Calculated properties

Within r2SCAN with HSE06 band edges, S-site H (H(S)) in zinc-blende ZnS (optimal growth conditions for doping, H at -0.71 eV and S at -1.97 eV on a chemical-potential scale where the pure elements are 0) (remark: an unsure finite-size correction; not checked against measurements) is found to have a ΔE_f(q = -3) with the Fermi energy at the VBM of 12.86 eV.
SiH4* → SiH3* + H* on acac-precovered Mo(110) (1.7 acac/nm²) (1.75 nm² cell, acac: acetylacetonate) was studied in harmonic transition-state theory on r2SCAN+rVV10//rev-vdW-DF2 (remark: the same calculation in rev-vdW-DF2 missed its lab check on clean surfaces' barriers; the layer rearranges into a higher form than its reference, and a lower one may exist; an adsorbed state may be short-lived; it may split as it lands; the search may have missed a lower arrangement of the layer; no saddle, as the path falls straight to the products), where its log10(k_f/s⁻¹) at 200 °C equals 11.8, its log10(k_f/s⁻¹) at 300 °C equals 11.9 and its log10(k_f/s⁻¹) at 400 °C equals 12.0.